First-principles data

Task: estimate the HSE06+D3(BJ) result for C₁₆H₁₁ClO in P1, #1.
Answer: computed lowest direct band-gap energy E_dir 3.048 eV and directionally averaged hole effective mass (harmonic mean) 2.583 m_e